Computed values

Q: What does DFT (r2SCAN) give for a Zn atom (bonded to 4 O; 2.54 Å from the defect) at interstitial H (charge +1; as a hydroxyl; nearest metals Zn at 2.4 Å, Zn at 2.5 Å, In at 2.7 Å, In at 2.7 Å and Zn at 3.0 Å) in non-crystalline In-Zn oxide of metal composition In:Zn = 1:2 (remark: such values missed their lab check; a learned potential made the glass)?
A: The nuclear quadrupole coupling constant C_Q of ⁶⁷Zn is -20.3 MHz and the asymmetry parameter η of the electric field gradient tensor is 0.59.

Task: estimate the HSE06 on r2SCAN geometries result for a Zn atom (bonded to 4 O; to 5 O without the defect; 3.91 Å from the defect) at an O vacancy (charge +2; the missing O was bonded to 4 Zn; nearest metals Zn at 2.0 Å, Zn at 2.1 Å, Zn at 2.3 Å, Zn at 2.5 Å and Zn at 3.3 Å) in non-crystalline In-Zn oxide of metal composition In:Zn = 1:5 (remark: such values missed their lab check; a learned potential made the glass; includes a lasting rearrangement of the glass).
Answer: nuclear quadrupole coupling constant C_Q of ⁶⁷Zn 21.8 MHz